First-principles data

Calculations on KMnBr5 (P-1, triclinic) with r2SCAN+U+rVV10 yield an energy above hull (E_hull) of 75 meV per atom and a density of 3.84 g/cc.
With r2SCAN meta-GGA, we obtain for NiPd2Ga8 (C2/m, monoclinic) a CIE L* of 86, a color coordinate a* of -1, a colour coordinate b* of 3 and a CIELAB chroma C* of 3.
Calculations on Cu3TaTe2Se2 (Cmm2, orthorhombic) with GW (G0W0@r2SCAN) yield a calculated min. direct gap of 2.33 eV, a quasi-particle pole strength at the valence band top of 0.74, a quasiparticle weight at the conduction band minimum of 0.76, a calculated energy gap including spin-orbit interaction of 1.81 eV and a calculated SOC-corrected minimum direct gap of 2.27 eV.
Calculations on Mg3Pd4Al7 (C2/m, monoclinic) with r2SCAN meta-GGA yield a free-carrier plasma energy without interband screening of 4.92 eV, a minimum unscreened ħω_p over polarizations of 3.87 eV, an energy of the lowest-lying plasmon of 15.67 eV, a localised surface plasmon Q factor (−ε_1/ε_2) for 633 nm light of 0.64, a percentage of solar radiation absorbed by an opaque slab of 28 % and a daylight transmission at 10 nm thickness of 20 %.
With r2SCAN meta-GGA, we obtain for Sr2NiGe3 (Fmmm, orthorhombic) an E_f of -0.62 eV/atom.
Calculations on V6Mo5As (Immm, orthorhombic) with r2SCAN meta-GGA yield a free-carrier plasma energy without interband screening of 3.45 eV, a minimum unscreened ħω_p over polarizations of 3.19 eV, an energy of the lowest-lying plasmon of 12.74 eV, a percentage of solar radiation absorbed by an opaque slab of 36 %, a daylight transmission at 10 nm thickness of 14 % and a hyperbolic window width of 0.00 eV.
With r2SCAN meta-GGA, we obtain for PrSc(BO3)2 (R-3, rhombohedral) an electron effective mass m_n* (density of states) of 3.1 m_0, a N_c at 300 K of 1.4e+20 cm^-3, an energy separation to the next conduction band of 0.36 eV, a valence-band hole effective mass of 1.9 m_0, a valence-band density-of-states effective mass of 4.1 m_0 and an effective DOS N_v (T = 300 K) of 2.1e+20 cm^-3.
Calculations on Ba4Ga2Al3 (C2/m, monoclinic) with r2SCAN meta-GGA yield a V_zz(Ga) of 5.22 ×10²¹ V/m², a η_Q(Ga) of 0.19, a magnitude of e²qQ/h at the Ga site of 21.6 MHz and a Ga NQR frequency ν_NQR (highest line) of 10.9 MHz.
With r2SCAN meta-GGA, we obtain for SrLa2Zn2Ga2 (R-3m) a Fermi-level DOS projected onto Sr 4d orbitals (per eV per Sr atom) of 0.26, a Fermi-level DOS projected onto La 5d orbitals (per eV per La atom) of 0.31, a Fermi-level DOS projected onto La 4f orbitals (per eV per La atom) of 0.057, a Fermi-level DOS projected onto Zn 3d orbitals (per eV per Zn atom) of 0.004, a Fermi-level DOS projected onto Ga 4s orbitals (per eV per Ga atom) of 0.007 and a Fermi-level DOS projected onto Ga 4p orbitals (per eV per Ga atom) of 0.064.
With r2SCAN+rVV10, we obtain for InSbSe (Cm, monoclinic) a bandgap pressure coefficient α_P of 28.0 meV/GPa, a calculated volume deformation potential of the band gap a_V of -0.56 eV and a B of 19.9 GPa.
With r2SCAN meta-GGA, we obtain for Sc2Co2Ge (C2/c, monoclinic) a mean atomic volume of 15.7 Å^3/atom.
With r2SCAN+U, we obtain for GaV2O4 (I4_1/amd, tetragonal) a ratio of absorption cross-section to particle volume for a small sphere suspended in water at wavelengths of 400 to 700 nm of 1.6 μm²/μm³ and a ratio of absorption cross-section to particle volume for a small sphere suspended in water at wavelengths of 700 to 1350 nm of 2.2 μm²/μm³.
With r2SCAN meta-GGA, we obtain for CoRh2Pt3 (P21/m) a mean atomic volume of 14.3 Å^3/atom.
With r2SCAN+rVV10, we obtain for Ba4AgSe3 (Pmmm, orthorhombic) a mean atoms-in-molecules (AIM) charge on Ag of -1.09 e, a mean atoms-in-molecules (AIM) charge on Ba of 1.37 e and a mean atoms-in-molecules (AIM) charge on Se of -1.46 e.
With r2SCAN+rVV10, we obtain for SrLaAuSeS2 (Cmcm, orthorhombic) a calculated bandgap of 1.91 eV.
With r2SCAN+rVV10, we obtain for ordered CaSe0.8S0.2 (Immm, orthorhombic) a G-modulus of 38.5 GPa, a Young's modulus E of 93.9 GPa, a Poisson's ratio of 0.22, a density of 3.62 g/cc, a B of 55.5 GPa and a universal anisotropy of 0.37.